Within GGA-PBEsol, the (10-10) surface of Mn3Fe (P63/mmc) (12.7 Å film) (remark: doubtful) is found to have a γ$_{surf}$ of 3.29 J m-2.

Within r2SCAN+SOC, the (001) Ta$_2$NbMo$_8$ surface (C2/m, no. 12) (thickness t = 13.7 Å) (remark: doubtful: it includes the strain energy of another functional's geometry) is found to have a γ$_{surf}$ of 3.48 J m-2.

ScMo$_2$AlIn$_3$ (Fmm2, no. 42) was studied in GGA-PBEsol, where its polycrystalline longitudinal elastic wave velocity v$_l$ equals 5.251 km/s, its polycrystalline shear wave velocity equals 2.869 km/s and its θ$_D$ from elastic constants equals 358.4 K.

Within rVV10, ordered BiSbS$_{1.5}$Te$_{1.5}$ (P2/m, no. 10) is found to have a formation energy per atom of -0.27 eV atom⁻¹.

A neutral vacant O site (VO) (site 1 of 3) in CdSnGeO$_5$ (C2/c, no. 15) (supercell size: 32 atoms) was studied in HSE, where its theoretical largest energy gap near the Fermi level equals 2.402 eV and its theoretical E$_{LUMO}$ − E$_{HOMO}$ equals 2.402 eV.

A neutral vacant La site (VLa) in LaRhGa (P4/nmm, no. 129) (supercell size: 24 atoms) was studied in r2SCAN+D3(BJ)-ATM, where its density of states within about 0.4 eV of the Fermi energy equals 0.624 states/eV per atom.

Cr substituting for V in V2W (I4/mmm) (1 in 18) was studied in HSE, where its ΔE$_{sub}$ equals 0.98 eV.

Within HISS, LaRuIrAsP (C222$_1$, no. 20) (remark: doubtful: the cell and its end members may not have kept one structure) is found to have an excess enthalpy over a mechanical mixture of I$\bar{4}$m2 LaRuIrAs$_2$ and I$\bar{4}$m2 LaRuIrP$_2$ of -3.239 meV/atom.

Within mBEEF, TaPd$_2$Zn (P4/mmm, no. 123) (remark: doubtful: it includes the strain energy of another functional's geometry) is found to have a formation energy per atom of -0.48 eV atom⁻¹.

Within PET-OMat-S (machine-learned potential), ordered In$_{0.6}$Al$_{0.4}$Sb (R3m, no. 160) is found to have a volume of 33.9 Å3/atom.

Within r²SCAN, Nb$_6$FePd (Pm$\bar{3}$, no. 200) is found to have a density of states within about 0.4 eV of the Fermi energy of 0.847 states/eV per atom.

A neutral vacant Cd site (VCd) in Cd$_4$Hg$_2$S$_5$Te (C222, no. 21) (supercell size: 24 atoms) was studied in r²SCAN, where its theoretical largest energy gap near the Fermi level equals 0.948 eV and its theoretical E$_{LUMO}$ − E$_{HOMO}$ equals 0.000 eV.

the (110) NaReF$_6$ surface (Fm$\bar{3}$m, no. 225) (thickness t = 8.9 Å) was studied in r²SCAN, where its average nearest-neighbor distance ⟨d$_{NN}$⟩ equals 1.928 Å, its slab thickness between the outermost nuclei equals 8.528 Å and its shortest interatomic contact equals 1.845 Å.

Within HSEsol+SOC, the (110) Zr$_2$AuAg surface (P4/mmm, no. 123) (thickness t = 6.5 Å) is found to have a theoretical E$_{gap}$ of 0.00 eV.

Within HISS+SOC, the (001) lanthanum vanadate surface (I4$_1$/a, no. 88) (thickness t = 14.8 Å) is found to have a valence band maximum below the vacuum level of 8.48 eV.

Within r2SCAN+rVV10, a neutral N vacancy (site 2 of 3) in Zr5TiN6 (P-3m1) (36-atom cell, from the pure elements) is found to have an E$_{form}$ of 3.36 eV.

Zr$_5$NiSb$_3$ (P6$_3$/mcm, no. 193) was studied in AM05, where its density of states within about 0.4 eV of the Fermi energy equals 0.688 states/eV per atom.

Within SevenNet-0 (machine-learned potential), Fe$_{10}$CoNi (P$\bar{1}$, no. 2) is found to have a volume of 11.6 Å3/atom.

GeTaO$_3$ (C2, no. 5) was studied in GGA-PBEsol, where its formation energy per atom equals -2.08 eV atom⁻¹.

A N atom occupying an O lattice site (NO) in BeCdO$_2$ (I$\bar{4}$2d, no. 122) (3.12% N-doped) was studied in PBE0, where its theoretical largest energy gap near the Fermi level equals 2.838 eV, its theoretical E$_{LUMO}$ − E$_{HOMO}$ equals 2.838 eV, its total magnetization of the cell equals 1 Bohr magnetons and its largest single-site spin moment (m$_{max}$) equals 0.556 Bohr magnetons.

Within GGA-PBEsol, a Sb atom occupying a Hf lattice site (SbHf) (4-fold site) in ordered Hf$_{0.5}$Zr$_{0.5}$S$_{1.5}$Te$_{0.5}$ (P2/m, no. 10) (1 in every 4 substituted) (remark: doubtful: it includes the strain energy of another functional's geometry) is found to have a ΔE$_{sub}$ of 4.17 eV.

Within r²SCAN, Zr3Ti3Ge2Si (P-62m) is found to have a density of states within about 0.4 eV of the Fermi energy of 0.643 states/eV per atom.

Within HISS, the (110) Ni$_3$ZnAl$_2$ surface (P4/mmm, no. 123) (thickness t = 4.1 Å) is found to have a theoretical E$_{gap}$ of 0.00 eV.

MgBeSn2P4 (I-4) was studied in mBEEF, where its theoretical E$_{gap}$ equals 1.55 eV.